bare Mo(110) surface, reaction [C6H5N]H* + MoOF4 → [C6H5N]MoOF3* + HF at a full inhibitor layer of aniline (bound by aniline → C6H6N* + ½ H2; 2.6 per nm²), 1.54 nm² cell; rev-vdW-DF2//r2SCAN+rVV10 (remark: not checked against measurements); apparent activation energy relative to the separated reactants: 0.46 eV; energy of the adsorbed products relative to the separated reactants: -0.80 eV; reaction energy to the fully separated products, referenced to the separated reactants: -0.17 eV
bare TiN(100), reaction [C2H5O]* + Ru(tmm)(CO)3 → [C2H5O]Ru(tmm)(CO)2* + CO (Ru(tmm)(CO)3 = tricarbonyl(trimethylenemethane)ruthenium) at a full inhibitor layer of ethanol (bound by EtOH → C2H5O* + ½ H2; 6.7 per nm²), 1.78 nm² cell; optB88-vdW//r2SCAN+rVV10 (remark: not checked against measurements; from a constrained structure, not a true saddle); apparent activation energy relative to the separated reactants: 5.01 eV